First-principles data

Calculations on KAlTe2 (space group C2/c, monoclinic) with r2SCAN meta-GGA yield a formation enthalpy of -0.95 eV/atom.
With DFT-LDA, we obtain for In4AuSbAs4 (space group Imm2, orthorhombic) (remark: doubtful: it includes the strain energy of another functional's geometry) a formation enthalpy of -0.06 eV/atom.
With DFT (PBEsol), we obtain for CaIn2S4 (calcium indium sulfide) (space group Cccm, orthorhombic) a formation enthalpy of -1.03 eV/atom.
Calculations on NaCaScF6 (space group P3, trigonal) with RPA@r2SCAN (remark: doubtful: it includes the strain energy of another functional's geometry) yield a formation enthalpy of -3.89 eV/atom.
With r2SCAN meta-GGA, we obtain for Sn4SSe2Te (space group Cmmm, orthorhombic) a formation enthalpy of -0.36 eV/atom.
With HSE06 hybrid DFT, we obtain for Y2CoNiB2N2 (space group P-4m2) (remark: doubtful: it includes the strain energy of another functional's geometry) a formation enthalpy of -1.06 eV/atom.
Calculations on Ca2IrPtN2 (space group Pmmm, orthorhombic) with r2SCAN meta-GGA yield a formation enthalpy of -0.81 eV/atom.
With r2SCAN+D3(BJ), we obtain for VClBr3 (space group Pmn21, orthorhombic) a formation enthalpy of -1.22 eV/atom.
Calculations on TaCoGe (space group P63mc, hexagonal) with SOGGA11 yield a formation enthalpy of -0.51 eV/atom.
With PET-OMAD-S (machine-learned potential), we obtain for AgCuSb (space group F-43m, cubic) a formation enthalpy of 0.04 eV/atom.
With HSE06 hybrid DFT, we obtain for Bi4Te3O4 (space group Amm2, orthorhombic) a formation enthalpy of -0.63 eV/atom.
With r2SCAN meta-GGA, we obtain for Y2ZnGa (space group Amm2, orthorhombic) a formation enthalpy of -0.56 eV/atom.